DFT results

low-density amorphous structure of InGaZnO₄ at 5.53 grams per cubic centimetre, O atom (bonded to 1 In and 3 Zn; to 1 In, 1 Ga and 2 Zn without the defect; 3.99 Å from the defect) at interstitial H (charge -1; as a hydroxyl; nearest metals Ga at 2.4 Å, Zn at 2.5 Å, Ga at 2.7 Å, In at 2.9 Å and Zn at 3.0 Å)
functional: r²SCAN
remark: not checked against measurements; a learned potential made the glass; metals trap two of the electrons, and in HSE06 such forms are almost never as stable as charge +1; includes a lasting rearrangement of the glass; without the cell's charged background, about 0.2 eV higher per unit of positive charge; with the core hole its sign may differ
initial-state O 1s binding-energy shift (relative to its element's mean in the defect-free film): -1.14 eV
initial-state O 1s binding-energy shift (relative to the same atom without the defect): -0.99 eV